crystal; method; remark; activation energy from the adsorbed reactant [eV]
dissociation of adsorbed Ru(CH2CHCHCH2) into Ru* and CH2CHCHCH2* on Ru(0001); r2SCAN+rVV10//rev-vdW-DF2; the same calculation in rev-vdW-DF2 missed its lab check; 0.46
the reaction CH2CHC* → CHCHC* + H* on Mo(321); optB88-vdW//rev-vdW-DF2; the same calculation in rev-vdW-DF2 missed its lab check; 0.61